{"formula": "orthorhombic Pd4 Sn1 Ti3", "sg": "#51", "xc": "r²SCAN", "average QTAIM charge of Ti [e]": 1.32, "average QTAIM charge of Pd [e]": -1.04, "average QTAIM charge of Sn [e]": 0.19}